ULiCsCl6 in P312 by r2SCAN+U -> mean atomic volume 35 Å³ per atom
FeNi3 in I4/mmm by r²SCAN -> worst-axis ρ_0λ 8.46 ×10⁻¹⁶ Ω m², charge-current spin polarization P_j 76 %
Ag2ZnZr2F14 in C2/m by r2SCAN shifted to the HSE06 gap -> principal refractive index at 589 nm (axis inclined 31° to c) 1.51, RI at 589 nm (along b) 1.74, n(589 nm) at 30° from the a axis 2.10
ScPt2Zn2Ga2 in R-3m by r²SCAN -> density of states at the Fermi level with spin-orbit coupling 0.45 per eV per atom